mTASK run on Ag2ZnSiS4 in Pc, Bi at the S position (site 4 of 4), substituted fraction x = 1/16 finished: cell spin magnetic moment = 0.993 μB, largest local spin magnetic moment μ_spin = 0.351 μB